Simulation summary

[harmonic transition-state theory on rev-vdW-DF2] loss of one O atom from adsorbed OCHCC(O)O to the Ir(100) surface, leaving CHCC(O)O* and O* (remark: this method missed its lab check on barriers; the barrier may be too low, as DFT didn't follow the whole path): 200 °C forward rate constant, log10(k/s⁻¹) = 2.2, 300 °C forward rate constant, log10(k/s⁻¹) = 4.1, 400 °C forward rate constant, log10(k/s⁻¹) = 5.5, log10(k_rev/s⁻¹) at 300 °C, per site at unit coverages = 5.5